Calculated properties

Tl2Ag2HgZn3As4Se12 [C2], (110)-oriented surface
functional: r²SCAN
surface energy: 0.34 J/m2

CaMgAl4C4 [P2/m]
functional: HSE06
calculated minimum vertical gap between the valence and conduction bands: 2.17 eV

BNH [Cm]
functional: HSE06
calculated minimum vertical gap between the valence and conduction bands: 5.41 eV

As4S5 [P21/m]
functional: PBEsol, with HSE06's band energies
percentage of hole resistivity due to acoustic phonon scattering (rounded to the nearest 5%): 20 %
hole transport relaxation time τh: 7 fs
hole mobility μh along the most favorable axis, calculated with full matrix elements: 10 cm²/(V s)
p-type Seebeck coefficient magnitude predicted by that model for 10¹⁸ carriers/cm³: 580 uV/K
hole DOS effective mass from the HSE06 band structure: 3.16 m_0
hole mobility weighted by the density-of-states effective mass to the power 3/2: 37 cm²/(V s)

tetragonal PdBi2
functional: rev-vdW-DF2
ΔEf: -0.20 eV per atom

AgCuVO4 [Pnma], temperature: 300
functional: r²SCAN+U
remark: without scattering by spins
largest eigenvalue of κ_lat (r2SCAN+U, phonon BTE, T = 300 K): 1.62 W m-1 K-1
directionally averaged isotopically pure lattice thermal conductivity κ_lat at room temperature from the Boltzmann transport equation with r²SCAN+U: 1.52 W m-1 K-1
lattice thermal conductivity along the a axis at room temperature from the Boltzmann transport equation with r2SCAN+U: 1.58 W m-1 K-1
b-axis lattice thermal conductivity κl at room temperature from Boltzmann transport theory at the r²SCAN+U level: 1.62 W m-1 K-1
κL along c at room temperature (r2SCAN+U, phonon BTE): 1.32 W m-1 K-1

Mg2ZnN2 [P63/mmc], (10-12)-oriented surface
functional: r²SCAN
surface energy: 1.58 J/m2

TaWMo2 [Fm-3m], spin-orbit: if heavy
functional: Ziman's formula (on r²SCAN's electron-phonon coupling, with PBEsol's spin-orbit correction)
(1/ρ)(dρ/dT) of the phonon-limited resistivity at room temperature in r2SCAN with any SOC correction: 0.379 % per K